Simulation summary

AlBNAs [P-6m2] / DFT-LDA / wavenumber of the lowest-lying optical phonon at the Brillouin zone centre (negative if imaginary): -67.38 cm-1
Sn2PtS3Se3 [Cm], +0.8% biaxial strain in the (001) plane / r2SCAN+rVV10 / maximum first-shell bond length around selenium: 2.699 Å / strain along the (001) plane normal: -1.012 %
MnPb [P213] / DFT-LDA (remark: doubtful: it includes the strain energy of another functional's geometry) / ΔH_f: 0.53 eV per atom
CrMgO2 [P4/mmm] / GGA-PBEsol (remark: not the ground state) / ΔH_f: -1.79 eV per atom
V2ZnCdO7 [C2], under biaxial strain of +2.25% in the (001) plane, other dimensions fixed / DFT-LDA / E(ε) − E(0): 7.968 meV atom⁻¹ / average in-plane stress (σ_xx + σ_yy)/2 (tensile > 0): 4.877 GPa
FePtNi [P3m1], -0.5% biaxial strain in the (0001) plane / MACE-MPA-0 (machine-learned potential) / E(ε) − E(0): 0.772 meV atom⁻¹ / average in-plane stress (σ_xx + σ_yy)/2 (tensile > 0): -1.893 GPa
TiMnSrSe4 [Imma] / PET-OMat-S (machine-learned potential) / ΔH_f: -1.02 eV per atom
TaBiS2Se2 [Cm], uniaxial strain ∥ [010]: +1.5% / PBE+D3(BJ) / maximum first-shell bond length around sulfur: 2.798 Å / strain averaged over the two transverse directions: -0.351 %
GaB4P5 [Cm] / HSE06@PBE / calculated smallest direct gap: 1.309 eV
LiInO [P4/mmm] / SevenNet-0 (machine-learned potential) / bulk modulus B_0: 61 GPa
ordered In0.5Ga0.5N [P3m1] / GGA-PBEsol / volume: 13.4 Å³ per atom
VTe2, two-dimensional (2D) nanosheet / GGA-PBEsol / work function φ: 4.68 eV
rock salt RbCl / GGA-PBEsol / ΔH_f: -2.00 eV per atom; vs experiment: formation enthalpy = -105.1 kcal/mol (NaCl type, 298 K)
Zn6S5Te [P3m1] / Stillinger-Weber (force field) / elastic constant C44: 24.50 GPa / ν (Hill average): 0.354 / longitudinal wave speed c_L in a polycrystal: 5.846 km s⁻¹ / isotropic aggregate V_S: 2.779 km s⁻¹ / Θ_D (elastic): 334.8 K
ordered ZnSe0.5Te0.5 [R3m] / GGA-PBEsol (remark: doubtful: it includes the strain energy of another functional's geometry) / ΔH_f: -0.50 eV per atom
Pt7Ni [P2/m], +2% biaxial strain in the (001) plane, other dimensions held / GGA-PBEsol / avg. NN distance r_NN: 2.717 Å / minimum first-shell distance around Ni: 2.675 Å / maximum first-shell bond length around nickel: 2.799 Å